Relaxed structures from a DFT study of an O dangling bond (backed by three Hf) near the interface of amorphous HfO2 on monolayer MoS2

They can include metastable forms and reference structures, such as a clean host or a free molecule. Learned potentials proposed many of the starting structures, and made any amorphous part.

A reaction's end (H8Hf46Mo16O96S32), relaxed in r2SCAN+rVV10:
198
Lattice="12.6898 0 0 0 10.9897 0 0 0 19.6023" pbc="T T T"
S 1.379 1.406 1.541
S 4.526 1.413 1.546
S 7.696 1.408 1.506
S 10.902 1.414 1.533
S 6.11 4.15 1.525
S 9.312 4.135 1.515
S 12.494 4.139 1.526
S 1.387 6.895 1.52
S 7.698 6.899 1.498
S 10.9 6.883 1.48
S 2.972 9.663 1.531
S 6.114 9.662 1.546
S 9.308 9.675 1.506
S 12.504 9.658 1.488
S 2.953 4.148 1.567
S 4.518 6.917 1.56
Mo 9.297 5.986 3.042
Mo 10.91 8.724 3.025
Mo 2.951 0.492 3.11
Mo 6.123 0.497 3.094
Mo 9.292 0.501 3.064
Mo 12.479 0.477 3.081
Mo 1.369 3.23 3.115
Mo 4.544 3.238 3.11
Mo 7.712 3.241 3.064
Mo 10.896 3.245 3.09
Mo 2.956 5.985 3.11
Mo 6.127 5.989 3.077
Mo 12.481 5.982 3.065
Mo 1.38 8.728 3.067
Mo 4.543 8.741 3.106
Mo 7.712 8.73 3.057
S 7.713 1.418 4.635
S 10.866 1.397 4.635
S 6.146 4.164 4.639
S 9.295 4.17 4.624
S 12.469 4.173 4.648
S 1.364 6.904 4.644
S 7.726 6.906 4.614
S 10.874 6.902 4.585
S 9.319 9.622 4.567
S 12.479 9.618 4.601
S 1.344 1.385 4.654
S 4.543 1.405 4.668
S 2.965 4.154 4.678
S 4.557 6.902 4.656
S 2.947 9.639 4.656
S 6.148 9.648 4.653
H 9.011 10.109 6.679
H 11.223 7.437 6.995
O 2.472 2.038 7.219
H 9.005 3.406 7.151
O 12.045 2.575 7.33
O 11.875 10.662 7.26
O 9.126 10.793 7.35
H 6.274 5.427 7.418
O 12.11 7.514 7.369
Hf 10.704 1.196 7.545
O 6.686 6.301 7.539
O 1.569 4.763 7.603
O 3.618 6.621 7.616
O 5.305 3.873 7.776
O 4.285 9.793 7.812
O 8.93 2.809 7.916
O 1.882 9.778 7.958
Hf 3.077 0.515 8.313
O 5.147 1.087 8.254
Hf 1.02 2.852 8.337
Hf 3.573 4.727 8.259
O 10.993 4.984 8.339
Hf 12.636 9.289 8.403
O 7.543 8.972 8.471
Hf 0.079 5.818 8.561
Hf 3.232 8.219 8.629
Hf 6.568 2.587 8.65
Hf 5.957 10.207 8.841
O 1.274 7.51 9.053
O 7.477 0.672 9.243
O 1.016 1.108 9.29
Hf 7.18 7.037 9.253
O 10.45 0.712 9.441
O 9.091 6.428 9.418
O 10.683 8.845 9.405
Hf 9.077 10.057 9.402
O 2.957 3.195 9.571
O 7.451 4.402 9.551
Hf 9.585 4.396 9.606
O 5.274 8.082 9.567
O 0.568 4.255 9.898
O 3.68 5.553 10.144
O 3.144 0.176 10.316
O 12.17 6.543 10.44
O 0.419 9.701 10.356
O 5.926 2.536 10.514
O 11.102 3.188 10.576
O 3.035 8.288 10.76
O 8.419 8.537 10.845
O 5.768 10.57 10.775
Hf 10.192 7.35 10.936
O 8.537 2.65 11.006
O 6.479 6.223 11.089
Hf 1.143 0.518 11.187
Hf 0.857 7.931 11.173
Hf 10.29 1.565 11.32
Hf 4.596 6.965 11.296
O 8.855 10.929 11.311
Hf 7.082 1.062 11.422
Hf 2.916 3.996 11.432
O 10.236 5.336 11.377
Hf 6.824 4.161 11.549
Hf 12.18 4.672 11.631
Hf 4.015 10.185 11.853
O 1.492 5.436 11.956
O 1.769 2.301 12.084
O 11.621 8.262 12.125
O 12.028 0.757 12.199
O 4.861 4.258 12.268
O 5.219 8.6 12.481
O 2.051 10.243 12.486
Hf 8.245 9.298 12.759
O 4.521 0.621 13.048
O 6.839 2.436 13.034
O 8.18 4.68 13.027
O 9.265 7.394 12.985
O 1.492 7.887 13.032
O 3.741 6.554 13.138
O 7.119 10.881 13.179
O 9.793 1.694 13.3
O 12.294 3.578 13.363
O 9.941 9.833 13.52
O 12.182 6.152 13.642
O 2.768 4.026 13.673
Hf 1.776 6.074 13.985
Hf 11.168 0.357 14.14
Hf 1.312 2.595 14.136
Hf 11.048 7.941 14.058
O 6.011 5.958 14.187
Hf 8.524 3.021 14.279
Hf 5.017 7.754 14.331
Hf 5.885 0.891 14.447
Hf 4.628 4.471 14.436
Hf 8.046 6.289 14.387
O 7.178 8.322 14.39
Hf 1.593 9.455 14.381
O 12.243 9.587 14.554
O 1.698 0.542 14.664
O 3.549 9.105 14.834
O 4.777 2.508 15.128
O 9.987 6.172 15.128
Hf 11.558 4.782 15.165
O 12.435 1.762 15.345
O 0.928 4.566 15.317
O 1.362 7.535 15.377
O 7.514 1.794 15.535
O 10.176 3.274 15.459
O 7.802 4.532 15.506
O 3.428 5.828 15.47
O 5.701 10.306 15.666
O 10.172 0.539 15.813
O 9.908 8.718 15.876
O 2.254 2.598 16.104
O 11.979 6.564 16.394
O 5.239 7.804 16.359
O 7.843 6.933 16.468
O 5.28 4.508 16.596
Hf 7.08 8.899 16.584
O 1.633 9.679 16.642
Hf 1.269 0.723 16.713
Hf 3.891 9.518 16.844
Hf 11.215 2.095 17.035
Hf 4.224 2.466 17.092
Hf 10.16 7.116 17.101
O 11.823 4.097 17.155
Hf 0.814 7.737 17.241
O 8.069 10.535 17.167
O 3.334 0.534 17.293
Hf 1.216 3.99 17.287
Hf 7.191 5.075 17.323
O 12.063 0.127 17.408
Hf 3.796 5.995 17.44
Hf 10.249 10.189 17.357
Hf 7.737 1.56 17.504
O 1.615 5.931 17.842
O 3.059 7.92 17.799
O 5.791 1.577 17.916
O 11.593 8.469 17.93
O 0.534 2.22 18.009
O 3.24 4.006 18.046
O 7.818 3.444 18.143
O 5.647 9.435 18.14
O 9.738 1.284 18.194
O 9.163 5.663 18.221
O 8.934 8.508 18.246
O 5.665 6.107 18.508
H 5.843 10.3 18.532
H 9.539 4.873 18.627
H 5.825 6.928 18.991
H 8.803 8.326 19.181

A reaction's end (H8Hf46Mo16O96S32), relaxed in r2SCAN+rVV10:
198
Lattice="12.6898 0 0 0 10.9897 0 0 0 19.6023" pbc="T T T"
S 1.374 1.508 1.545
S 4.525 1.514 1.548
S 7.696 1.51 1.517
S 10.896 1.517 1.54
S 6.114 4.247 1.534
S 9.308 4.232 1.525
S 12.487 4.239 1.531
S 1.383 6.997 1.521
S 7.696 6.997 1.503
S 10.895 6.981 1.485
S 2.969 9.766 1.532
S 6.114 9.769 1.549
S 9.305 9.778 1.507
S 12.498 9.762 1.492
S 2.953 4.251 1.567
S 4.521 7.019 1.559
Mo 9.294 6.082 3.05
Mo 10.906 8.826 3.028
Mo 2.949 0.595 3.111
Mo 6.122 0.6 3.1
Mo 9.291 0.603 3.073
Mo 12.472 0.581 3.088
Mo 1.368 3.333 3.116
Mo 4.543 3.339 3.111
Mo 7.712 3.342 3.078
Mo 10.889 3.345 3.099
Mo 2.955 6.088 3.108
Mo 6.125 6.089 3.082
Mo 12.479 6.084 3.068
Mo 1.377 8.832 3.069
Mo 4.542 8.843 3.105
Mo 7.71 8.831 3.059
S 7.711 1.518 4.646
S 6.141 4.266 4.646
S 9.293 4.273 4.638
S 1.365 7.007 4.643
S 7.722 7.007 4.619
S 10.871 7.003 4.588
S 9.318 9.721 4.57
S 12.475 9.72 4.608
S 1.341 1.489 4.653
S 4.54 1.507 4.67
S 10.862 1.5 4.651
S 2.965 4.257 4.677
S 12.468 4.275 4.651
S 4.553 7.006 4.657
S 2.945 9.743 4.655
S 6.146 9.748 4.655
H 9.141 10.148 6.685
H 11.309 7.452 6.937
O 2.51 2.027 7.221
O 11.79 10.781 7.306
O 11.966 2.687 7.431
H 6.319 5.379 7.418
O 12.169 7.555 7.364
O 9.082 10.825 7.37
O 1.619 4.759 7.598
O 6.693 6.268 7.551
O 3.648 6.579 7.649
Hf 10.522 1.345 7.653
H 11.285 4.113 7.703
O 5.368 3.824 7.804
O 4.308 9.774 7.799
O 1.889 9.771 7.95
O 5.209 1.053 8.245
O 8.966 2.764 8.155
O 11.002 4.964 8.152
Hf 3.131 0.5 8.306
Hf 1.054 2.832 8.344
Hf 3.643 4.679 8.28
Hf 12.599 9.397 8.352
Hf 0.204 5.87 8.539
O 7.571 8.921 8.476
Hf 3.261 8.207 8.614
Hf 6.697 2.555 8.651
Hf 5.99 10.167 8.834
O 1.327 7.475 9.07
O 7.501 0.607 9.287
O 1.009 1.091 9.275
Hf 7.213 6.983 9.263
O 9.138 6.353 9.359
O 10.695 8.799 9.383
Hf 9.096 10.011 9.418
O 10.467 0.645 9.499
O 2.922 3.179 9.581
Hf 9.492 4.276 9.56
O 7.426 4.418 9.597
O 5.298 8.051 9.552
O 0.502 4.257 9.812
O 3.756 5.479 10.174
O 3.148 0.171 10.309
O 0.404 9.704 10.327
O 12.176 6.513 10.402
O 5.974 2.499 10.508
O 11.09 3.137 10.518
O 3.053 8.281 10.736
O 8.438 8.473 10.838
O 5.761 10.529 10.77
Hf 10.2 7.281 10.913
O 8.544 2.648 11.041
O 6.492 6.204 11.126
Hf 0.838 7.943 11.146
Hf 1.141 0.5 11.173
Hf 10.291 1.537 11.34
Hf 4.614 6.966 11.278
O 8.861 10.88 11.336
Hf 7.081 1.009 11.43
O 10.239 5.28 11.353
Hf 2.967 3.95 11.47
Hf 6.826 4.119 11.59
Hf 12.167 4.624 11.593
O 1.497 5.339 11.934
Hf 4.013 10.165 11.85
O 1.778 2.269 12.077
O 11.616 8.218 12.107
O 12.037 0.736 12.211
O 4.887 4.158 12.321
O 5.208 8.577 12.492
O 2.036 10.198 12.459
Hf 8.252 9.243 12.757
O 9.266 7.34 12.985
O 1.496 7.835 12.995
O 4.519 0.596 13.051
O 6.853 2.375 13.055
O 8.193 4.633 13.051
O 3.744 6.496 13.101
O 7.107 10.815 13.182
O 9.788 1.64 13.319
O 12.281 3.533 13.336
O 9.943 9.778 13.528
O 12.184 6.108 13.623
O 2.776 3.975 13.687
Hf 1.776 6.025 13.957
Hf 11.169 0.305 14.145
Hf 1.301 2.552 14.125
Hf 11.046 7.889 14.051
O 6.011 5.902 14.193
Hf 8.525 2.972 14.3
Hf 5.005 7.691 14.325
Hf 8.044 6.246 14.398
O 7.172 8.271 14.389
Hf 1.594 9.406 14.36
Hf 5.892 0.844 14.452
Hf 4.636 4.414 14.462
O 12.247 9.533 14.541
O 1.689 0.495 14.647
O 3.551 9.065 14.82
O 4.784 2.454 15.15
Hf 11.558 4.739 15.149
O 9.987 6.126 15.129
O 12.43 1.721 15.339
O 0.925 4.519 15.298
O 1.37 7.489 15.348
O 10.18 3.231 15.464
O 7.798 4.488 15.524
O 3.436 5.803 15.454
O 7.514 1.743 15.557
O 5.699 10.269 15.681
O 10.173 0.491 15.817
O 9.912 8.672 15.881
O 2.249 2.549 16.094
O 5.234 7.76 16.348
O 11.985 6.528 16.366
O 7.843 6.895 16.479
O 5.275 4.469 16.606
Hf 7.074 8.855 16.581
O 1.635 9.633 16.619
Hf 1.266 0.677 16.7
Hf 3.89 9.473 16.834
Hf 11.214 2.054 17.035
Hf 4.218 2.409 17.107
O 11.824 4.061 17.145
Hf 10.172 7.072 17.101
Hf 0.821 7.693 17.218
O 8.067 10.483 17.183
O 3.326 0.486 17.294
Hf 1.213 3.945 17.273
Hf 7.19 5.036 17.337
O 12.067 0.081 17.401
Hf 3.792 5.952 17.434
Hf 10.252 10.144 17.363
Hf 7.732 1.512 17.526
O 1.615 5.887 17.824
O 3.055 7.877 17.787
O 5.785 1.533 17.937
O 11.616 8.42 17.922
O 0.529 2.177 17.998
O 3.231 3.958 18.041
O 5.644 9.36 18.145
O 9.741 1.239 18.196
O 7.814 3.401 18.152
O 9.167 5.621 18.219
O 8.972 8.466 18.266
O 5.652 6.076 18.511
H 9.544 4.834 18.63
H 5.846 10.206 18.57
H 5.806 6.904 18.985
H 8.843 8.264 19.198

A reaction's end (H8Hf46Mo16O96S32), relaxed in HSE06+D3(BJ):
198
Lattice="12.6898 0 0 0 10.9897 0 0 0 19.6023" pbc="T T T"
S 7.629 1.381 1.538
S 6.042 4.123 1.545
S 9.239 4.115 1.546
S 12.412 4.115 1.549
S 1.306 6.869 1.538
S 7.63 6.876 1.529
S 10.822 6.862 1.517
S 2.893 9.635 1.546
S 12.42 9.633 1.519
S 1.299 1.377 1.559
S 4.455 1.383 1.558
S 10.824 1.389 1.567
S 2.875 4.118 1.574
S 4.448 6.887 1.569
S 6.043 9.632 1.564
S 9.228 9.645 1.55
Mo 10.833 8.7 3.045
Mo 2.877 0.466 3.102
Mo 6.049 0.469 3.092
Mo 9.217 0.475 3.081
Mo 12.406 0.453 3.09
Mo 1.295 3.204 3.108
Mo 4.468 3.21 3.098
Mo 7.638 3.215 3.071
Mo 10.822 3.222 3.098
Mo 2.881 5.957 3.095
Mo 6.053 5.961 3.076
Mo 9.223 5.962 3.058
Mo 12.407 5.957 3.07
Mo 1.304 8.703 3.066
Mo 4.467 8.713 3.098
Mo 7.632 8.702 3.07
S 1.28 1.363 4.633
S 4.466 1.38 4.637
S 7.631 1.392 4.62
S 10.799 1.376 4.623
S 2.89 4.129 4.642
S 6.063 4.135 4.616
S 9.219 4.144 4.613
S 12.402 4.148 4.628
S 1.296 6.877 4.618
S 4.476 6.874 4.626
S 7.643 6.877 4.603
S 10.805 6.875 4.582
S 2.873 9.614 4.628
S 6.062 9.622 4.632
S 9.237 9.596 4.567
S 12.411 9.594 4.589
H 9.038 10.124 6.672
H 11.266 7.444 6.948
H 9.016 3.414 7.137
O 2.476 2.042 7.215
O 12.055 2.581 7.33
O 12.135 7.529 7.348
O 11.886 10.674 7.254
O 9.144 10.797 7.348
H 6.293 5.442 7.448
Hf 10.718 1.205 7.541
O 1.587 4.777 7.612
O 6.72 6.306 7.555
O 3.623 6.634 7.644
O 5.319 3.897 7.8
O 4.293 9.815 7.819
O 8.948 2.823 7.9
O 1.891 9.796 7.95
Hf 3.081 0.531 8.312
O 5.16 1.104 8.254
Hf 1.033 2.869 8.328
Hf 3.586 4.744 8.287
O 11 5.022 8.331
Hf 12.645 9.302 8.394
O 7.552 8.997 8.482
Hf 0.089 5.836 8.56
Hf 3.235 8.245 8.624
Hf 6.578 2.604 8.659
Hf 5.965 10.233 8.841
O 1.274 7.538 9.05
O 7.488 0.684 9.246
O 1.047 1.131 9.294
Hf 7.196 7.068 9.258
O 10.458 0.723 9.437
O 9.094 6.438 9.433
O 10.698 8.851 9.399
Hf 9.096 10.069 9.401
O 2.952 3.221 9.582
O 7.484 4.383 9.563
Hf 9.61 4.415 9.601
O 5.288 8.099 9.564
O 0.542 4.267 9.873
O 3.711 5.543 10.175
O 3.16 0.183 10.316
O 0.431 9.725 10.346
O 12.202 6.557 10.446
O 5.948 2.545 10.524
O 11.1 3.201 10.582
O 3.049 8.296 10.742
O 8.45 8.548 10.849
O 5.783 10.579 10.774
Hf 10.217 7.359 10.931
O 8.549 2.645 11.029
O 6.483 6.224 11.071
Hf 1.168 0.532 11.184
Hf 0.87 7.964 11.168
Hf 10.304 1.573 11.32
Hf 4.612 6.99 11.285
O 8.873 10.936 11.309
Hf 7.101 1.069 11.426
O 10.265 5.353 11.368
Hf 2.966 3.989 11.461
Hf 6.853 4.162 11.557
Hf 12.204 4.679 11.626
Hf 4.037 10.207 11.857
O 1.519 5.399 11.963
O 1.805 2.301 12.095
O 11.643 8.271 12.118
O 12.049 0.775 12.19
O 4.902 4.237 12.297
O 5.214 8.608 12.484
O 2.07 10.243 12.476
Hf 8.279 9.309 12.761
O 4.556 0.639 13.042
O 6.873 2.434 13.044
O 8.201 4.689 13.037
O 9.29 7.409 12.988
O 1.526 7.882 13.018
O 3.774 6.541 13.129
O 7.14 10.881 13.173
O 9.823 1.702 13.3
O 12.326 3.591 13.36
O 9.97 9.842 13.519
O 12.211 6.163 13.648
O 2.803 4.026 13.684
Hf 1.801 6.075 13.976
Hf 11.073 7.956 14.049
Hf 11.201 0.367 14.128
Hf 1.337 2.603 14.135
O 6.042 5.968 14.195
Hf 8.558 3.031 14.281
Hf 5.035 7.751 14.325
Hf 5.918 0.907 14.439
Hf 4.659 4.482 14.443
Hf 8.076 6.301 14.398
O 7.199 8.328 14.384
Hf 1.618 9.454 14.373
O 12.274 9.599 14.525
O 1.716 0.54 14.66
O 3.573 9.106 14.828
O 4.811 2.516 15.138
O 10.024 6.194 15.131
Hf 11.591 4.794 15.166
O 12.465 1.766 15.337
O 0.958 4.565 15.313
O 10.211 3.288 15.448
O 1.368 7.541 15.362
O 7.546 1.804 15.535
O 7.84 4.551 15.512
O 3.457 5.846 15.464
O 5.725 10.319 15.658
O 10.211 0.545 15.804
O 9.983 8.72 15.873
O 2.28 2.593 16.099
O 12.014 6.535 16.429
O 5.257 7.823 16.354
O 7.868 6.961 16.477
O 5.306 4.527 16.594
Hf 7.079 8.921 16.573
O 1.664 9.678 16.63
Hf 1.3 0.723 16.704
Hf 3.907 9.515 16.837
Hf 11.249 2.093 17.025
Hf 4.251 2.457 17.094
O 11.859 4.08 17.147
Hf 10.207 7.128 17.11
Hf 0.851 7.727 17.235
O 8.1 10.532 17.158
O 3.356 0.535 17.291
Hf 1.244 3.985 17.281
Hf 7.222 5.088 17.326
Hf 10.288 10.195 17.341
O 12.094 0.135 17.403
Hf 3.82 5.989 17.438
Hf 7.768 1.563 17.501
O 1.657 5.922 17.84
O 3.079 7.918 17.791
O 5.821 1.575 17.914
O 11.655 8.467 17.925
O 0.57 2.215 18
O 3.268 3.999 18.036
O 7.834 3.448 18.133
O 5.661 9.468 18.131
O 9.765 1.286 18.178
O 9.192 5.669 18.218
O 9.027 8.532 18.262
O 5.683 6.098 18.514
H 5.842 10.347 18.488
H 9.562 4.882 18.623
H 5.844 6.879 19.047
H 8.93 8.414 19.208

A reaction's end (H8Hf46Mo16O96S32), relaxed in HSE06+D3(BJ):
198
Lattice="12.6898 0 0 0 10.9897 0 0 0 19.6023" pbc="T T T"
S 7.655 1.516 1.546
S 1.332 7.002 1.537
S 7.653 7.004 1.53
S 10.845 6.99 1.519
S 2.918 9.77 1.546
S 9.254 9.782 1.544
S 12.443 9.769 1.518
S 1.322 1.512 1.561
S 4.482 1.518 1.562
S 10.845 1.524 1.569
S 9.261 4.242 1.553
S 12.434 4.246 1.553
S 2.905 4.253 1.575
S 6.072 4.252 1.555
S 4.478 7.022 1.57
S 6.07 9.772 1.564
Mo 10.858 8.834 3.041
Mo 2.901 0.6 3.102
Mo 6.075 0.603 3.097
Mo 9.244 0.608 3.085
Mo 12.426 0.588 3.092
Mo 1.321 3.338 3.108
Mo 4.495 3.344 3.102
Mo 7.665 3.348 3.084
Mo 10.842 3.352 3.104
Mo 2.908 6.092 3.095
Mo 6.078 6.094 3.081
Mo 9.247 6.089 3.061
Mo 12.433 6.09 3.071
Mo 1.328 8.838 3.065
Mo 4.493 8.848 3.097
Mo 7.66 8.836 3.067
S 1.302 1.498 4.63
S 4.491 1.513 4.641
S 7.659 1.523 4.629
S 10.821 1.507 4.635
S 2.917 4.263 4.642
S 6.087 4.27 4.624
S 9.245 4.278 4.625
S 12.428 4.28 4.629
S 1.323 7.012 4.615
S 4.5 7.011 4.628
S 7.669 7.011 4.606
S 10.829 7.009 4.58
S 2.898 9.749 4.626
S 9.265 9.727 4.564
S 12.433 9.728 4.591
S 6.09 9.753 4.631
H 9.145 10.166 6.678
H 11.345 7.451 6.891
O 2.501 2.02 7.218
O 12.183 7.557 7.35
O 11.794 10.785 7.309
O 11.967 2.692 7.435
H 6.332 5.386 7.441
O 9.093 10.83 7.371
O 1.627 4.766 7.609
O 6.718 6.268 7.561
Hf 10.532 1.348 7.655
H 11.289 4.12 7.709
O 3.643 6.585 7.667
O 5.375 3.839 7.822
O 4.306 9.785 7.81
O 1.89 9.779 7.947
O 11.008 4.969 8.149
O 5.213 1.06 8.246
O 8.976 2.769 8.158
Hf 3.125 0.506 8.307
Hf 1.06 2.842 8.339
Hf 3.651 4.691 8.299
Hf 12.601 9.398 8.35
Hf 0.206 5.878 8.541
O 7.57 8.938 8.486
Hf 3.256 8.22 8.613
Hf 6.7 2.564 8.659
Hf 5.989 10.185 8.837
O 1.319 7.494 9.07
O 7.502 0.611 9.291
O 1.032 1.108 9.283
Hf 7.221 7.003 9.265
O 9.136 6.351 9.369
O 10.699 8.8 9.377
Hf 9.104 10.016 9.417
O 10.467 0.648 9.5
O 2.916 3.199 9.585
Hf 9.502 4.278 9.563
O 7.442 4.402 9.61
O 5.301 8.055 9.55
O 0.486 4.264 9.802
O 3.766 5.473 10.194
O 3.154 0.17 10.312
O 0.407 9.717 10.322
O 12.194 6.519 10.406
O 5.988 2.501 10.518
O 11.087 3.142 10.532
O 3.058 8.281 10.725
O 8.457 8.477 10.841
O 5.767 10.531 10.772
Hf 10.213 7.283 10.907
O 8.551 2.641 11.055
O 6.49 6.203 11.111
Hf 0.843 7.961 11.146
Hf 1.155 0.505 11.174
Hf 10.296 1.538 11.341
O 10.256 5.289 11.349
Hf 4.619 6.975 11.271
O 8.867 10.88 11.335
Hf 7.089 1.011 11.432
Hf 2.986 3.945 11.486
Hf 6.837 4.117 11.598
Hf 12.178 4.627 11.593
O 1.506 5.319 11.94
Hf 4.024 10.175 11.853
O 1.798 2.266 12.086
O 11.625 8.217 12.099
O 12.046 0.745 12.206
O 4.905 4.148 12.335
O 5.196 8.575 12.493
O 2.046 10.195 12.453
Hf 8.271 9.25 12.758
O 4.543 0.604 13.043
O 9.277 7.351 12.989
O 1.514 7.83 12.987
O 6.873 2.373 13.061
O 8.198 4.638 13.061
O 3.761 6.484 13.098
O 7.118 10.813 13.177
O 9.804 1.645 13.318
O 12.301 3.544 13.335
O 9.957 9.783 13.528
O 12.2 6.116 13.637
O 2.791 3.977 13.69
Hf 1.784 6.025 13.953
Hf 11.056 7.901 14.042
Hf 11.187 0.311 14.138
Hf 1.313 2.557 14.125
O 6.028 5.909 14.198
Hf 8.546 2.979 14.302
Hf 5.01 7.686 14.319
Hf 5.911 0.857 14.443
Hf 8.062 6.254 14.41
O 7.18 8.273 14.385
Hf 1.606 9.402 14.355
Hf 4.648 4.425 14.464
O 12.264 9.542 14.513
O 1.695 0.49 14.645
O 3.561 9.062 14.816
O 10.012 6.148 15.134
O 4.803 2.46 15.153
Hf 11.578 4.748 15.157
O 12.447 1.72 15.332
O 0.942 4.513 15.297
O 1.359 7.491 15.338
O 10.201 3.24 15.454
O 7.826 4.504 15.53
O 3.449 5.812 15.451
O 7.533 1.748 15.554
O 5.707 10.277 15.671
O 10.197 0.493 15.812
O 9.978 8.672 15.883
O 2.263 2.542 16.088
O 5.236 7.772 16.343
O 12.01 6.485 16.416
O 7.854 6.92 16.491
O 5.291 4.483 16.6
Hf 7.056 8.873 16.568
O 1.654 9.63 16.611
Hf 1.286 0.674 16.692
Hf 3.891 9.466 16.828
Hf 11.237 2.045 17.027
Hf 4.234 2.398 17.104
O 11.848 4.035 17.141
Hf 10.21 7.082 17.114
Hf 0.848 7.679 17.22
O 8.085 10.47 17.18
O 3.338 0.484 17.291
Hf 1.231 3.935 17.27
Hf 7.21 5.043 17.341
O 12.087 0.085 17.398
Hf 3.805 5.941 17.433
Hf 10.281 10.145 17.355
Hf 7.752 1.508 17.52
O 1.648 5.871 17.828
O 3.061 7.87 17.782
O 5.805 1.529 17.93
O 11.67 8.416 17.919
O 0.556 2.167 17.991
O 3.251 3.945 18.03
O 7.822 3.398 18.14
O 5.643 9.386 18.136
O 9.756 1.235 18.184
O 9.184 5.623 18.216
O 9.064 8.484 18.297
O 5.66 6.06 18.518
H 5.833 10.241 18.536
H 9.555 4.84 18.628
H 5.813 6.851 19.04
H 8.976 8.323 19.237
